When Pb substituting for Sn in CoSn2 in I4/mcm (1 in 16) is calculated with r2SCAN meta-GGA, the cell length a is 6.325 angstrom, the unit-cell edge length c is 5.454 angstrom, the average of the 15 shortest interatomic distances from the doping site is 3.171 angstrom and the relative variation of the volume per atom is 0.935 %.
When indium on the gallium site (next to 3 As and 1 P) in tetragonal As$_{7}$Ga$_{8}$P in I$\bar{4}$2m (1 in 16) is calculated with r2SCAN meta-GGA, the cell length a is 5.672 angstrom, the unit-cell edge length c is 22.63 angstrom, the average of the 4 shortest interatomic distances from the doping site is 2.573 angstrom and the relative variation of the volume per atom is 1.492 %.